DFT results

compound  space group  theory  remark  mixing energy relative to NiSn4 and NiPb4 in the I4/mmm structure [meV atom⁻¹]
Ni2SnPb7 intermetallic  C2  PBEsol  doubtful: the cell and its end members may not have kept one structure  2.802